DFT results

Task: estimate the LDA result for a Ta₁₀Ge₇(10-11) slab in #162 (8.4 Å thick layer) (remark: doubtful: it includes the strain energy of another functional's geometry).
Answer: surface energy σ 2.12 J/m²

Task: estimate the HSE12s result for a ZrTaIr₂(110) slab in #123 (4.2 Å thick layer) (remark: doubtful: it includes the strain energy of another functional's geometry).
Answer: surface energy σ 2.36 J/m²

Q: What does PET-MAD-S 1.6 (machine-learned potential) give for a Pb₂SnS₂Te(11-20) slab in #164 (4.3 Å thick layer)?
A: The surface energy σ is 0.15 J/m².

Q: What does r2SCAN give for a Rb₂K₂OBr₂(100) slab in #139 (10.3 Å thick layer)?
A: The surface energy σ is 0.22 J/m².

Task: estimate the r2SCAN result for the (010) surface of Y2Ni2Ga in Immm (5.3 Å film).
Answer: surface energy σ 1.40 J/m²

Q: What does MACE-MPA-0 (machine-learned potential) give for a Mn₃Fe₂Co₂(11-20) slab in #166 (3.6 Å thick layer)?
A: The surface energy σ is 2.44 J/m².

Q: What does rVV10 give for a TiSi(100) slab in #65 (12.6 Å thick layer)?
A: The surface energy σ is 1.71 J/m².

Q: What does PET-OMAD-S (machine-learned potential) give for a Ti₈C₂N₃(110) slab in #12 (5.1 Å thick layer)?
A: The surface energy σ is 2.37 J/m².

Q: What does HSE06 give for a Ni₃Cu(100) slab in #44 (3.7 Å thick layer) (remark: doubtful: it includes the strain energy of another functional's geometry)?
A: The surface energy σ is 1.53 J/m².

Q: What does HSE06 give for a Ba₄Mg₅La(110) slab in #123 (5.9 Å thick layer) (remark: doubtful: it includes the strain energy of another functional's geometry)?
A: The surface energy σ is 0.46 J/m².

Q: What does PBEsol give for a half-Heusler LuPtSb(110) slab (6.8 Å thick layer)?
A: The surface energy σ is 1.37 J/m².

Q: What does HISS give for the (11-20) surface of CdHgZn3Te5 in R3m (6.6 Å film) (remark: doubtful: it includes the strain energy of another functional's geometry)?
A: The surface energy σ is 0.27 J/m².

Q: What does r2SCAN give for an ordered Cd₀.₇₅Zn₀.₂₅S₀.₂₅Te₀.₇₅(11-20) slab in #160 (8.8 Å thick layer)?
A: The surface energy σ is 0.25 J/m².

Task: estimate the HSE06 result for a NbTi₅C₆(010) slab in #12 (9.2 Å thick layer) (remark: doubtful: it includes the strain energy of another functional's geometry).
Answer: surface energy σ 3.94 J/m²

Task: estimate the HSE12s result for the (001) surface of Ti5Ru6Al in Immm (6.4 Å film) (remark: doubtful: it includes the strain energy of another functional's geometry).
Answer: surface energy σ 3.30 J/m²

Q: What does MACE-MPA-0 (machine-learned potential) give for the (100) surface of UOS in P4/nmm (3.7 Å film)?
A: The surface energy σ is 0.48 J/m².